C6H8Cl2O4Pb2 (space group P21/c)
functional: r2SCAN+rVV10
valence-band separation Ev1 − Ev2: 0.00 eV

potassium stannate (K2SnO3) (space group Pnma)
functional: DFT (r2SCAN)
valence-band separation Ev1 − Ev2: 0.00 eV

ZnRb2O2 (space group Ibam)
functional: DFT (r2SCAN)
valence-band separation Ev1 − Ev2: 0.06 eV

PbCsAs (space group R3m)
functional: r2SCAN+rVV10
valence-band separation Ev1 − Ev2: 0.70 eV

Cs2PdI2Cl2 (space group Pmm2)
functional: r2SCAN+rVV10
valence-band separation Ev1 − Ev2: 0.00 eV

Rb4GeS4 (space group P42/nmc)
functional: r2SCAN+rVV10
valence-band separation Ev1 − Ev2: 0.00 eV

Ag6BaTe4 (space group Cm)
functional: r2SCAN+rVV10
valence-band separation Ev1 − Ev2: 0.21 eV

AuCuSe4 (space group P21/m)
functional: DFT (r2SCAN)
valence-band separation Ev1 − Ev2: 0.06 eV

C14H6K2O18Tb2 (space group P-1)
functional: r2SCAN+rVV10
valence-band separation Ev1 − Ev2: 0.13 eV

TaCu3TeSe2S (space group Cm)
functional: DFT (r2SCAN)
valence-band separation Ev1 − Ev2: 0.01 eV

Co4Ag3YO12 (space group Im-3)
functional: r2SCAN+U
valence-band separation Ev1 − Ev2: 0.05 eV

C31H16BF13N2 (space group P1)
functional: r2SCAN+rVV10
valence-band separation Ev1 − Ev2: 0.87 eV

Li5Pt2H9 (space group I4/mcm)
functional: DFT (r2SCAN)
valence-band separation Ev1 − Ev2: 0.50 eV

ZrCuLiSeS2 (space group Cmcm)
functional: DFT (r2SCAN)
valence-band separation Ev1 − Ev2: 0.22 eV

Li2Ga2Se3S (space group C2)
functional: DFT (r2SCAN)
valence-band separation Ev1 − Ev2: 0.14 eV

VCoSi (space group F-43m)
functional: DFT (r2SCAN)
valence-band separation Ev1 − Ev2: 0.00 eV